Computed values

Ruddlesden-Popper Sr₂ZrO₄ (I4/mmm, no. 139), (001) in-plane biaxial strain of +1.6% by r²SCAN → out-of-plane strain normal to (001) -0.961 %
AuAlTeSe (P4/nmm, no. 129), (001) in-plane biaxial strain of -1% by rev-vdW-DF2 → out-of-plane strain normal to (001) 1.556 %
SnGeO₂ (P4/nmm, no. 129), (001) in-plane biaxial strain of +1.5% by rev-vdW-DF2 → out-of-plane strain normal to (001) -0.861 %
Sn₅MgO₆ (P4mm, no. 99), (001) in-plane biaxial strain of +1.6% by r²SCAN+D3(BJ) → out-of-plane strain normal to (001) -1.485 %
PdAgCu2 (P4/mmm), -1.5% biaxial strain in the (001) plane by GGA-PBEsol → out-of-plane strain normal to (001) 2.603 %
Zr₃TiO₈ (I4̄2m, no. 121), (001) in-plane biaxial strain of +0.75% by GGA-PBE → out-of-plane strain normal to (001) -0.474 %
ZnCdTe₂ (P4̄m2, no. 115), (001) in-plane biaxial strain of +1.2% by LDA → out-of-plane strain normal to (001) -1.480 %
tetragonal tin monoxide, (001) in-plane biaxial strain of -0.8% by PBE+D3(BJ) → out-of-plane strain normal to (001) 0.477 %
Cs₃TiF₇ (P4/mbm, no. 127), (001) in-plane biaxial strain of +1.2% by GGA-PBE → out-of-plane strain normal to (001) -1.016 %
BaYAgCuO₅ (P4mm, no. 99), (001) in-plane biaxial strain of -1% by GGA-PBE → out-of-plane strain normal to (001) 1.335 %
InSnTe2 (P4/mmm), +0.5% biaxial strain in the (001) plane by r²SCAN → out-of-plane strain normal to (001) -0.218 %
La2CoO4 (I4/mmm), -1.2% biaxial strain in the (001) plane by GGA-PBEsol → out-of-plane strain normal to (001) 1.034 %